Ge(111) with top-site H termination (one H per top Ge atom) and 0.8 Br per nm² substituted for H, removal of one surface atom as GeBr(g), 1.25 nm^2 surface supercell / HSE06//r2SCAN+rVV10 (remark: not checked against measurements; an upper bound) / removal energy at the easiest site found, with any ligands taken from the surface 4.83 eV